First-principles data

crystal; symmetry; case; functional; remark; result
FeCo₃Ga₂(101) surface; P4/mmm; 10.8 Å thick; HISS; -; "density of electronic states g(E) within roughly 0.2 eV on either side of the Fermi level 0.272 states/eV per atom; spin polarisation near the Fermi level -5.79 %; maximum local spin moment 3.454 μ_B"
CdGeTeO₆; P312; N-on-O substitution (N_O), 1/18 substitution; DFT (r2SCAN); -; "cell spin magnetic moment 1 μ_B; maximum local spin moment 0.738 μ_B"
HfAl₃ (hafnium trialuminide); Fmmm; -; DFT-LDA; -; density of electronic states g(E) within roughly 0.4 eV on either side of the Fermi level 0.351 states/eV per atom
Pd₂Au₂Bi; -; (100) thin film, slab thickness of about 14 Å, indexed in the ordered cell, Au atoms nearest the surface replaced with Pt; optPBE-vdW; doubtful: the cells may differ in a second way, such as a distortion that only some of them made, so their differences needn't come from the stated change; density of electronic states g(E) within roughly 0.2 eV on either side of the Fermi level 0.568 states/eV per atom